Q: What does harmonic transition-state theory on optB88-vdW//rev-vdW-DF2 give for HCl* + O* → OH* + Cl* on Mo(321) (remark: the same calculation in rev-vdW-DF2 missed its lab check on barriers; no saddle was found on the path)?
A: The log10 of the backward rate constant in s⁻¹ (300 °C, per site at unit coverages) is -3.4.

Task: estimate the harmonic transition-state theory on RPBE//rev-vdW-DF2 result for the splitting of an adsorbed C<sub>2</sub>H<sub>6</sub> molecule into 2 CH<sub>3</sub> adspecies on Al/Rh-terminated RhAl(110).
Answer: log10 of the backward rate constant in s⁻¹ (300 °C, per site at unit coverages) -2.5 and log10 of the reaction probability per collision from the gas (300 °C) -27.7

Task: estimate the harmonic transition-state theory on RPBE//rev-vdW-DF2 result for SiH<sub>2</sub>Cl<sub>2</sub>* -> SiHCl<sub>2</sub>* + H* on RhSi(011) with the MnP structure, Si-terminated, in the b < a < c setting.
Answer: log10 of the backward rate constant in s⁻¹ (300 °C, per site at unit coverages) 3.5 and log10 of the reaction probability per collision from the gas (300 °C) -6.4

Task: estimate the harmonic transition-state theory on optB88-vdW//rev-vdW-DF2 result for the dissociation of adsorbed AlFI<sub>3</sub> into adsorbed AlFI<sub>2</sub> and I on the Al/Ir-terminated IrAl(110) surface (remark: the same calculation in rev-vdW-DF2 missed its lab check on barriers; the saddle has no imaginary mode on a rigid slab; the barrier may be too low, as DFT didn't follow the whole path).
Answer: log10 of the backward rate constant in s⁻¹ (300 °C, per site at unit coverages) 7.4

Task: estimate the harmonic transition-state theory on RPBE//rev-vdW-DF2 result for the reaction Al(CH3)3I* → Al(CH3)3* + I* on Al/Sc-terminated Al3Sc(111).
Answer: log10 of the backward rate constant in s⁻¹ (300 °C, per site at unit coverages) 9.0

Task: estimate the harmonic transition-state theory on r2SCAN+rVV10//rev-vdW-DF2 result for the Ta(CH<sub>3</sub>)<sub>3</sub>Cl<sub>2</sub>* + Al(CH<sub>3</sub>)<sub>2</sub>Cl* → Ta(CH<sub>3</sub>)<sub>3</sub>Cl* + Al(CH<sub>3</sub>)<sub>2</sub>Cl<sub>2</sub>* step on the (110) surface of Al<sub>3</sub>Ta with Al termination (remark: the same calculation in rev-vdW-DF2 missed its lab check on barriers; only an estimate, as no saddle converged; further bonds break past the saddle).
Answer: log10 of the backward rate constant in s⁻¹ (300 °C, per site at unit coverages) -7.3

Task: estimate the harmonic transition-state theory on r2SCAN+rVV10//rev-vdW-DF2 result for SiH<sub>3</sub>OH* → SiH<sub>2</sub>OH* + H* on Ru(0001) (remark: the same calculation in rev-vdW-DF2 missed its lab check on barriers; a bond is so stretched that an adsorbate may be little more than its pieces; it probably has a faster way to split; no saddle was found on the path; a reactant or product has no intact minimum).
Answer: log10 of the backward rate constant in s⁻¹ (300 °C, per site at unit coverages) 7.3

Q: What does harmonic transition-state theory on r2SCAN+rVV10//rev-vdW-DF2 give for the elementary step Mo(CO)<sub>2</sub>* → Mo(CO)* + CO* on the Mo/N termination of β-Mo<sub>2</sub>N(001) (remark: the same calculation in rev-vdW-DF2 missed its lab check on barriers; the saddle has no imaginary mode on a rigid slab)?
A: The log10 of the backward rate constant in s⁻¹ (300 °C, per site at unit coverages) is 11.5.

Q: What does harmonic transition-state theory on rev-vdW-DF2 give for the reaction Co(CH3CH(CH3)NCHCNCH(CH3)CH3)(iPr-dad)* → Co(iPr-dad)* + CH3CH(CH3)NCHCNCH(CH3)CH3* on Si-terminated CoSi2(111) (iPr-dad: 1,4-diisopropyl-1,4-diazabutadiene) (remark: this method missed its lab check on barriers; the barrier may be too low, as DFT didn't follow the whole path; the barrier may be far too high, as the path may not begin at the reactant's lowest pose; DFT didn't follow the whole path)?
A: The log10 of the backward rate constant in s⁻¹ (300 °C, per site at unit coverages) is -2.0.

Q: What does harmonic transition-state theory on r2SCAN+rVV10//rev-vdW-DF2 give for cleavage of bromine from surface-bound NbBr<sub>2</sub>, with NbBr and Br both staying adsorbed, on NbSi<sub>2</sub>(10-12) terminated by silicon (remark: the same calculation in rev-vdW-DF2 missed its lab check on barriers)?
A: The log10 of the backward rate constant in s⁻¹ (300 °C, per site at unit coverages) is 8.3.

Task: estimate the harmonic transition-state theory on RPBE//rev-vdW-DF2 result for the splitting of adsorbed SiH<sub>2</sub>I<sub>2</sub> into adsorbed SiH<sub>2</sub>I and one iodine adatom on the silicon-terminated (10-11) plane of hexagonal MoSi<sub>2</sub> (remark: the surface itself rearranges).
Answer: log10 of the backward rate constant in s⁻¹ (300 °C, per site at unit coverages) -0.5 and log10 of the reaction probability per collision from the gas (300 °C) -12.2

Q: What does harmonic transition-state theory on r2SCAN+rVV10//rev-vdW-DF2 give for the reaction Ti(CH3CH(CH3)O)(CH3C(CH3)O)* → Ti(CH3CH(CH3)O)* + CH3C(CH3)O* on Al-terminated Al3Ti(110) (remark: the same calculation in rev-vdW-DF2 missed its lab check on barriers; the saddle has no imaginary mode on a rigid slab)?
A: The log10 of the backward rate constant in s⁻¹ (300 °C, per site at unit coverages) is 9.2.

Task: estimate the harmonic transition-state theory on optB88-vdW//rev-vdW-DF2 result for SiCl<sub>2</sub>N(C(CH<sub>3</sub>)(NCH<sub>3</sub>))(CH<sub>3</sub>)* + Cl* formation from SiCl<sub>3</sub>N(C(CH<sub>3</sub>)(NCH<sub>3</sub>))(CH<sub>3</sub>)* on (100)-oriented, Co/Si-terminated CoSi (remark: the same calculation in rev-vdW-DF2 missed its lab check on barriers; DFT didn't follow the whole path).
Answer: log10 of the backward rate constant in s⁻¹ (300 °C, per site at unit coverages) -4.2 and log10 of the reaction probability per collision from the gas (300 °C) 0.0

Task: estimate the harmonic transition-state theory on rev-vdW-DF2 result for the elementary step SiHCl<sub>3</sub>* + * → SiCl<sub>3</sub>* + H* on C54-TiSi<sub>2</sub>(111) with Si termination (remark: this method missed its lab check on barriers; an earlier saddle may be higher; only an estimate, as no saddle converged).
Answer: log10 of the backward rate constant in s⁻¹ (300 °C, per site at unit coverages) 6.3 and log10 of the reaction probability per collision from the gas (300 °C) -0.7

Task: estimate the harmonic transition-state theory on rev-vdW-DF2 result for the reaction Ir(MeCp)(chd)* + O* → Ir(cyclo[C(CH2)CHCHCHCH])(chd)* + OH* on Ir(211) (chd: 1,3-cyclohexadiene) (remark: this method missed its lab check on barriers; a pose with a barely broken bond is lower).
Answer: log10 of the backward rate constant in s⁻¹ (300 °C, per site at unit coverages) -12.8

Task: estimate the harmonic transition-state theory on RPBE//rev-vdW-DF2 result for the reaction chd* → cyclo[CH2CHCHCHCHCH]* + H* on Si-terminated TiSi(210) (axes b < c < a) (chd: 1,3-cyclohexadiene).
Answer: log10 of the backward rate constant in s⁻¹ (300 °C, per site at unit coverages) 10.8 and log10 of the reaction probability per collision from the gas (300 °C) -12.6

Task: estimate the harmonic transition-state theory on RPBE//rev-vdW-DF2 result for the surface reaction SiH<sub>3</sub>N(C(CH<sub>3</sub>)(NCH<sub>3</sub>))(CH<sub>3</sub>)(ads) → SiH<sub>2</sub>N(C(CH<sub>3</sub>)(NCH<sub>3</sub>))(CH<sub>3</sub>)(ads) + H(ads) on Cu(111) (remark: it probably has a faster way to split).
Answer: log10 of the backward rate constant in s⁻¹ (300 °C, per site at unit coverages) 6.1 and log10 of the reaction probability per collision from the gas (300 °C) -13.6

Task: estimate the harmonic transition-state theory on RPBE//rev-vdW-DF2 result for the reaction Cu(vtms)* → Cu* + vtms* on Al-terminated θ-CuAl2(001) (vtms: vinyltrimethylsilane, SiC5H12) (remark: the surface itself rearranges; the saddle has no imaginary mode on a rigid slab).
Answer: log10 of the backward rate constant in s⁻¹ (300 °C, per site at unit coverages) 7.3

Task: estimate the harmonic transition-state theory on optB88-vdW//rev-vdW-DF2 result for acac* + H<sub>2</sub>O<sub>2</sub>* → Hacac* + OOH* on Rh(111) (Hacac: acetylacetone (enol), acac: acetylacetonate) (remark: the same calculation in rev-vdW-DF2 missed its lab check on barriers; a bond is so stretched that an adsorbate may be little more than its pieces; the path may rise further; only an estimate, as no saddle converged).
Answer: log10 of the backward rate constant in s⁻¹ (300 °C, per site at unit coverages) 11.6

Task: estimate the harmonic transition-state theory on rev-vdW-DF2 result for the conversion of SiO* to O* + Si* on a δ-Ni<sub>2</sub>Si(100) slab terminated by its Ni layer (bulk axes b < a < c) (remark: this method missed its lab check on barriers; the surface itself rearranges).
Answer: log10 of the backward rate constant in s⁻¹ (300 °C, per site at unit coverages) 8.5

Q: What does harmonic transition-state theory on RPBE//rev-vdW-DF2 give for the reaction Ni(CH2CHCH2)(Cp)* → Ni(CH2CHCH2)* + (Cp)* on Al/Ni-terminated NiAl(110) precovered with 12.8 Al per nm² (A = 0.94 nm²) (remark: the surface itself rearranges; DFT didn't follow the whole path)?
A: The log10 of the backward rate constant in s⁻¹ (300 °C, per site at unit coverages) is -12.9.

Q: What does harmonic transition-state theory on optB88-vdW//rev-vdW-DF2 give for the surface reaction Si<sub>3</sub>H<sub>8</sub>_ads → SiH<sub>3</sub>SiH<sub>2</sub>SiH<sub>2</sub>_ads + H_ads on NiSi(010) terminated by both Ni and Si atoms (axis convention b < a < c) (remark: the same calculation in rev-vdW-DF2 missed its lab check on barriers; the barrier may be too low, as DFT didn't follow the whole path)?
A: The log10 of the backward rate constant in s⁻¹ (300 °C, per site at unit coverages) is 7.7 and the log10 of the reaction probability per collision from the gas (300 °C) is 0.0.

Q: What does harmonic transition-state theory on RPBE//rev-vdW-DF2 give for the reaction Si(CH3)3(N(CH3)2)* → Si(CH3)2(N(CH3)2)* + CH3* on W(110)?
A: The log10 of the backward rate constant in s⁻¹ (300 °C, per site at unit coverages) is -6.3 and the log10 of the reaction probability per collision from the gas (300 °C) is -19.0.

Task: estimate the harmonic transition-state theory on r2SCAN+rVV10//rev-vdW-DF2 result for cleavage of fluorine from surface-bound MoF<sub>5</sub>, with MoF<sub>4</sub> and F both staying adsorbed, on Mo<sub>3</sub>Si(110) terminated by silicon (remark: the same calculation in rev-vdW-DF2 missed its lab check on barriers; a bond is so stretched that an adsorbate may be little more than its pieces; further bonds break past the saddle).
Answer: log10 of the backward rate constant in s⁻¹ (300 °C, per site at unit coverages) 4.8

Q: What does harmonic transition-state theory on optB88-vdW//rev-vdW-DF2 give for the reaction AlH(CH3)2F* + TiF3* → Al(CH3)2F* + TiHF3* on Al-terminated γ-TiAl(110) (remark: the same calculation in rev-vdW-DF2 missed its lab check on barriers)?
A: The log10 of the backward rate constant in s⁻¹ (300 °C, per site at unit coverages) is 9.9.

Q: What does harmonic transition-state theory on optB88-vdW//rev-vdW-DF2 give for the reaction SiBr3I* → SiBr3* + I* on Si-terminated TaSi2(10-12) (remark: the same calculation in rev-vdW-DF2 missed its lab check on barriers; the surface itself rearranges)?
A: The log10 of the backward rate constant in s⁻¹ (300 °C, per site at unit coverages) is -2.1.

Task: estimate the harmonic transition-state theory on RPBE//rev-vdW-DF2 result for surface-mediated loss of the N(CH<sub>3</sub>)<sub>2</sub> ligand, Ti(N(CH<sub>3</sub>)<sub>2</sub>)* → Ti* + N(CH<sub>3</sub>)<sub>2</sub>*, on Si/Ti-terminated Ti<sub>5</sub>Si<sub>3</sub>(0001) (remark: its magnetic state may differ from rev-vdW-DF2's; the program warned about an electronic state).
Answer: log10 of the backward rate constant in s⁻¹ (300 °C, per site at unit coverages) 9.4

Task: estimate the harmonic transition-state theory on optB88-vdW//rev-vdW-DF2 result for the surface reaction Co(CO)<sub>2</sub>(NO)_ads → Co(CO)(NO)_ads + CO_ads over Co(0001) (remark: the same calculation in rev-vdW-DF2 missed its lab check on barriers; a ligand is bound by another atom than usual).
Answer: log10 of the backward rate constant in s⁻¹ (300 °C, per site at unit coverages) 7.4

Q: What does harmonic transition-state theory on optB88-vdW//rev-vdW-DF2 give for the dissociation of adsorbed CCN into adsorbed C2 and N on the Al/Co-terminated CoAl(110) surface (remark: the same calculation in rev-vdW-DF2 missed its lab check on barriers; the program warned about an electronic state)?
A: The log10 of the backward rate constant in s⁻¹ (300 °C, per site at unit coverages) is -2.8.

Task: estimate the harmonic transition-state theory on r2SCAN+rVV10//rev-vdW-DF2 result for the reaction Ru(cyclo[C(CHCH3)CHCHCHCH])* → Ru* + cyclo[C(CHCH3)CHCHCHCH]* on Al-terminated RuAl(100) precovered with 7.4 Al per nm² (A = 1.07 nm²) (remark: the same calculation in rev-vdW-DF2 missed its lab check on clean surfaces' barriers; an adsorbed state may be short-lived; a lower path, on which other bonds change too, may exist; only an estimate, as no saddle converged).
Answer: log10 of the backward rate constant in s⁻¹ (300 °C, per site at unit coverages) 4.0

Q: What does harmonic transition-state theory on rev-vdW-DF2 give for WO<sub>2</sub>Cl_ads → WO<sub>2</sub>_ads + Cl_ads on silicon-terminated tetragonal WSi<sub>2</sub>(112) (remark: this method missed its lab check on barriers; the surface itself rearranges; the saddle has no imaginary mode on a rigid slab)?
A: The log10 of the backward rate constant in s⁻¹ (300 °C, per site at unit coverages) is 8.2.